Computed values

Within r2SCAN meta-GGA, Ni2CoTi3 [Immm] is found to have an avg. distance from Ni to its 11 NNs of 2.639 Å.